When Na2HPO4 (space group P21/c) is calculated with r²SCAN, the gap slope with pressure is 114 meV/GPa, the theoretical gap slope with log volume is -5.50 eV, the theoretical least direct gap slope with log volume is -5.34 eV and the hydrostatic bulk modulus is 48.3 GPa.
We ran r2SCAN+U on SrCd2MnF8 (space group I-4) and found that its site moments (Mn) is 4.26 μB.
We ran r²SCAN on Zr2AgZn2 (space group P4/mbm) and found that its plasma frequency is 2.77 eV, its rms Fermi velocity is 2.96 ×10⁵ m/s, its resistivity times mean free path is 20.0 ×10⁻¹⁶ Ω m², its lowest plasma frequency is 2.23 eV, its highest plasma frequency is 3.63 eV and its resistivity times mean free path along best axis is 12.0 ×10⁻¹⁶ Ω m².
When KEr(NH2)4 (space group C2/c) is calculated with r²SCAN, the electrons per atom (filled shells, K 3p) is 6.0, the band centre from the valence band top (filled shells, K 3p) is -12.51 eV, the electrons per atom (filled shells, Er 5d) is 1.2, the band centre from the valence band top (filled shells, Er 5d) is -2.26 eV, the electrons per atom (filled shells, N 2p) is 4.4 and the band centre from the valence band top (filled shells, N 2p) is -2.67 eV.
We ran r²SCAN on SrPd2GeSb (space group P4/nmm) and found that its plasma frequency is 4.97 eV, its rms Fermi velocity is 6.43 ×10⁵ m/s, its resistivity times mean free path is 13.4 ×10⁻¹⁶ Ω m², its lowest plasma frequency is 3.88 eV, its highest plasma frequency is 5.44 eV and its resistivity times mean free path along best axis is 11.3 ×10⁻¹⁶ Ω m².
When Fe5Rh6Ge (space group P2/m) is calculated with r²SCAN, the states at the Fermi level is 0.31 per eV per atom.
We ran r2SCAN shifted to the HSE06 gap on Na3HPo (space group Pm-3m) and found that its refractive index at long wavelengths is 2.24, its electronic permittivity is 5.03, its refractive index at 589 nm is 2.45, its Abbe number is 7.3, its onset of direct absorption at 1 per μm is 2.96 eV and its theoretical onset above band gap is 0.23 eV.
When Y2WCrSi2C (space group Cm) is calculated with r²SCAN, the field gradient Vzz (W) is -23.9 ×10²¹ V/m², the field gradient's asymmetry (W) is 0.55, the field gradient Vzz (Cr) is -4.19 ×10²¹ V/m², the field gradient's asymmetry (Cr) is 0.42, the quadrupole coupling size (Cr) is 15.2 MHz and the highest NQR line (Cr) is 7.83 MHz.
When PdPt7Bi2Sb2 (space group I4/mmm) is calculated with r²SCAN, the formation energy is -0.25 eV/atom.
When Ce2SeCl2F2 (space group R-3m) is calculated with HSE, the theoretical band gap is 3.65 eV.
We ran r²SCAN on La3Mg4Ga4 (space group Immm) and found that its electrons per atom (filled shells, La 5d) is 2.3, its band centre from the Fermi level (filled shells, La 5d) is -1.57 eV, its electrons per atom (filled shells, La 4f) is 0.1, its band centre from the Fermi level (filled shells, La 4f) is -0.99 eV, its electrons per atom (filled shells, Ga 4s) is 1.3 and its band centre from the Fermi level (filled shells, Ga 4s) is -5.98 eV.
When Au5Zn4Bi (space group P4/mmm) is calculated with r²SCAN, the permittivity at 633 nm (ε1) is -22 and the permittivity at 633 nm (ε2) is 24.